DFT results

| compound | space group | case | method | remark | result |
|---|---|---|---|---|---|
| LaSb | P4/mmm | (110) face, 11.7 Å film | PBEsol | - | surface formation energy 0.75 J m-2 |
| Zn3CuNb2 | P63/mmc | V(Cu)^{0}, 36-atom cell, from the pure elements | r2SCAN+D3(BJ) | - | formation energy 1.97 eV |
| VTi7C4 | R3m | - | HSE06 | - | near-Fermi-level density of states (DOS, window half-width ≈ 0.4 eV) 0.420 states/eV per atom |
| ordered ZnSiP0.5Sb0.5As | C2 | - | PBEsol | - | ΔEf -0.13 eV atom⁻¹ |
| Ni2NbZrGe4 | P4mm | - | r2SCAN | - | volume 15.5 Å^3/atom |
| MnGa2O4 | C2/m | - | r2SCAN | not the ground state | volume 10.8 Å^3/atom |
| PbS | P21/m | Sn substituting for Pb (6-fold site), 1 in 16 | MS0 | doubtful: it includes the strain energy of another functional's geometry | energy of substitution 0.21 eV |
| In8Ag | I4/mmm | (110) face, 13.9 Å film | PBEsol | - | surface formation energy 0.44 J m-2 |